{"formula": "wurtzite aluminum nitride", "case": "complex formed by an Al vacancy and Zn on the Al site, M_tot = 3 μ_B at q = -1, M_tot = 2 μ_B at q = -2", "xc": "HISS", "remark": "the spin is unsure; the pair isn't bound at some charges", "configuration-coordinate difference ΔQ between the q = -1 and q = -2 equilibrium geometries [amu^½ Å]": 1.22, "largest atomic displacement between the -1 and -2 charge states [angstrom]": 0.14}
{"formula": "anatase TiO2 with 1 Gd for Ti and 1 Ta for Ti in 16 formula units", "case": "lowest arrangement found, stress-free, space group P1, the ideal anatase cell's axes a ≤ b", "xc": "DFT (LDA)", "remark": "the same calculation in PBEsol on the r2SCAN+rVV10 structure missed its lab check", "aa component of the electronic dielectric tensor": 6.51, "ion-clamped dielectric constant along b": 6.44, "ε∞ along c": 5.89}
{"formula": "copper", "sg": "Fm-3m, no. 225", "case": "ordered alloy with Ti substituting for 1 of 16 Cu atoms, charge-neutral Cu15Ti supercell (Im-3m) under uniaxial tensile stress along [110]", "xc": "DFT-r2SCAN", "transverse strain perpendicular to the loading direction and to [001] at 1% tensile strain [%]": 0.2, "transverse strain perpendicular to the loading direction and to [001] at 2.5% tensile strain [%]": 0.5, "transverse strain perpendicular to the loading direction and to [001] at 5% tensile strain [%]": 1.1, "transverse strain perpendicular to the loading direction and to [001] at 6.2% tensile strain [%]": 1.7, "transverse strain perpendicular to the loading direction and to [001] at 7.5% tensile strain [%]": 2.3, "transverse strain perpendicular to the loading direction and to [001] at 10% tensile strain [%]": 4.6}
{"formula": "gaseous WCp2H2", "case": "name: bis(cyclopentadienyl)dihydridotungsten", "xc": "binary-encounter-Bethe (BEB) theory on G0W0 levels//ωB97X-D3(BJ)", "remark": "not checked against measurements", "maximum total EI cross section [Å²]": 32.8, "electron energy E_max at peak ionization cross section [eV]": 67}
{"formula": "a-Ga-Zn-O (cation ratio Ga:Zn = 5:1)", "case": "Ga atom (bonded to 4 O at 1.80 to 1.89 Å) (the 3rd highest in coupling of 3 such), defect-free, melt-quenched sample 5", "xc": "r2SCAN with semicore states", "remark": "such values missed their lab check; a learned potential made the glass", "⁷¹Ga quadrupolar coupling constant C_Q [MHz]": -34.2}
{"formula": "freestanding Hf0.5Zr0.5O2 membrane with (101) faces and 6 cation layers, derived from the tetragonal P42/nmc polymorph", "case": "indexed on a 3.6 × 3.6 × 5.2 Å cell, Hf and Zr in alternate planes, bare, doped with 1 N for O and 1 F for O per 45 Å² cell, dopants in the middle layers", "xc": "one-shot HSE06 on r2SCAN+rVV10 orbitals and geometries", "remark": "not checked against measurements; the doped film is only metastable; the k-mesh can miss a band edge", "IP (surface with the higher vacuum level) [eV]": 7.85, "IP (surface with the lower vacuum level) [eV]": 7.69, "electron affinity Eea of the termination with the higher vacuum energy [eV]": 2.31, "lower-vacuum-level-side electron affinity [eV]": 2.15, "calculated energy gap (counting any surface states) [eV]": 5.54}
{"formula": "pristine W(110)", "case": "surface W atom (bonded to 10 W, and to F of the adsorbate; 0.1 Å above the adsorbate-free surface's top heavy atom; one of 4 alike) beside reacted CF3 (split into CF (on W) and 2 × F (on W)), at a coverage of 0.88/nm²", "xc": "r2SCAN+rVV10", "remark": "other products may be lower", "lower end of the W–W bond-length range [angstrom]": 2.65, "longest W-W bond distance [angstrom]": 3.22, "W–F(ads) bond length [angstrom]": 2.12}
{"formula": "single scandium solute atom on a substitutional site 4.6 Å below the (10-10) surface of ruthenium", "xc": "rev-vdW-DF2", "remark": "this method missed its lab check on pure metals", "substitution energy E_sub (Sc on the Ru site, elemental solid reference states) [eV]": -0.35}
{"formula": "gaseous HfCl4(AsH3)", "case": "name: (arsine)tetrachlorohafnium", "xc": "binary-encounter-Bethe (BEB) theory on G0W0 levels//ωB97X-D3(BJ)", "remark": "not checked against measurements", "kiz (Maxwellian, Te = 2 eV) [m³/s]": 4.4e-16, "kiz (Maxwellian, Te = 3 eV) [m³/s]": 4.3e-15, "kiz (Maxwellian, Te = 5 eV) [m³/s]": 3.1e-14, "kiz (Maxwellian, Te = 10 eV) [m³/s]": 1.7e-13}
{"formula": "a-In-Ga-O (cation ratio In:Ga = 1:2)", "case": "O atom (bonded to 1 In and 2 Ga at 1.83 to 2.14 Å) (the higher in coupling of 2 such), defect-free, melt-quenched sample 8", "xc": "LAK on r2SCAN geometries", "remark": "such values missed their lab check; a learned potential made the glass", "¹⁷O NMR quadrupolar coupling parameter C_Q [MHz]": 5.47}
{"formula": "tantalum nitride", "sg": "P-62m, no. 189", "case": "Ru on the Ta site, energetically preferred site among the inequivalent ones", "xc": "DFT-r2SCAN", "remark": "not checked against measurements; may not be converged with the cell's size", "solution energy of Ru relative to bulk Ru and bulk Ta [eV]": 3.31}
{"formula": "freestanding (001)-oriented monoclinic Hf0.5Zr0.5O2 (P21/c) thin film with a thickness of 6 cation layers", "case": "Hf and Zr in alternate planes, 2×1 cell, bare, doped with 1 La for Hf and 1 F for O per 53 Å² cell, dopants in the outermost cation layer at the face with the lower vacuum level before doping", "xc": "r2SCAN on r2SCAN+rVV10 geometries", "remark": "the same calculation in r2SCAN+rVV10 missed its lab check", "segregation energy E_seg relative to the centre of the film (negative if favourable) [eV per La]": -2.270}